Simulation summary

* gas-phase ligand exchange ScCl3 + Si(CH3)3(N(CH3)2) → Sc(N(CH3)2)Cl2 + SiCl(CH3)3: r²SCAN-D4//ωB97X-D3(BJ) (remark: not checked against measurements; the saddle lies below the separated products) activation enthalpy at 298 K relative to the separated reactants on the singlet surface 4.2 kJ mol⁻¹
* HF-induced Ge-Ge bond breaking in Ge(GeH₃)(OH)F-GeH₃ (a germanium cluster model) in water, explicit solvation by 3 further H2O, 1 mol dm⁻³ etchant, by an associative mechanism: PBE0-D3(BJ)/SMD//B3LYP-D4 (remark: this method missed its lab check; the change with temperature is unreliable; ωB97M-V's barriers for Ge and SiGe are far above those from measured etch rates) log10 of the per-bond transition state theory rate in s⁻¹ at 80 °C in 1 M etchant -9.4
* 4H-SiC, molybdenum incorporated on the silicon sublattice, 4H polytype, charge +1, spin 1/2, on the quasi-cubic site of Si, about Cs symmetry, nucleus: C with 3 Si at 1.88 to 1.92 Å and 1 Mo at 1.97 Å, 1.97 Å from the atom with the most spin: HSE06 ¹³C hyperfine tensor eigenvalue with the smallest absolute value -10.7 MHz, intermediate-magnitude principal value of the ¹³C hyperfine tensor -13.8 MHz, A(¹³C) principal value (largest in magnitude) -16.1 MHz, core-polarization contribution to the ¹³C isotropic hyperfine coupling constant 1.94 MHz
* Ti₂N (P4₂/mnm), potassium diffusion via vacancies, replacing titanium, with a titanium-site vacancy as its partner: r²SCAN K magnetic moment at the saddle point 0 μ_B, relaxation volume at the saddle point 7.6 Å3, d_min(K-N) at the TS 2.33 Å, d_min(K-Ti) at the TS 2.69 Å
* tetragonal rutile SnO₂, phosphorus incorporated on the oxygen sublattice, charge state +3, off-site P (interstitial–vacancy-like), free-carrier scattering neglected, defect concentration 1×10²⁰ cm⁻³, directionally averaged: PBEsol (partly with r²SCAN force constants) + T-matrix and Boltzmann transport (remark: the same calculation in r2SCAN missed its lab check on dopants that give free carriers; the defect's scattering is probably a little low) lattice thermal conductivity κL at 300 K for a boundary mean free path of 20 nm 6.97 W/(m K), lattice thermal conductivity κL at 300 K for a boundary mean free path of 100 nm 9.89 W/(m K), lattice thermal conductivity κL at 300 K for a boundary mean free path of 1000 nm 13.0 W/(m K)
* gaseous 2-C4F6, name: hexafluoro-2-butyne: binary-encounter-Bethe (BEB) theory on G0W0 levels//ωB97X-D3(BJ) (remark: not checked against measurements) electron impact energy at maximum σ_ion 112 eV
* shorted FeCAP made of (001)-oriented Pca21 Hf₀.₅Zr₀.₅O₂ and (111)-oriented, titanium-terminated TiN electrodes, 8 cation planes thick, ordered alloy, rock-salt TiN strained to the film, abrupt single-domain model, polarization relative to cubic fluorite, Ta in place of the metal of the electrode's first plane at the top interface, polarized away from the top interface: LDA on r²SCAN+rVV10 geometries (remark: not checked against measurements; the film became distorted at an interface; the reference film became distorted at an interface) top-interface electron Schottky barrier shift with respect to the unmodified interface 0.03 eV
* α-cristobalite SiO₂(101) surface with 4.9 single silanol groups per nm², loss peak (mostly the O-H stretch of OH bonded to Si) in the infrared difference spectrum (after less before, reacting groups only, field normal to the surface, 20 cm-1 line width) of the step O-SiMe3* + ZrCp(NMe2)3 → O-Zr(C5H5)(NMe2)2* + SiMe3(NMe2) (earlier: SiMe3(NMe2) binds at O-H and loses NMe2 as HNMe2), computational cell 1.6 nm² in area: r²SCAN+rVV10 (remark: not checked against measurements; the product may have lower forms) IR int. loss (normalized per cell, height-matched single line) 29 km/mol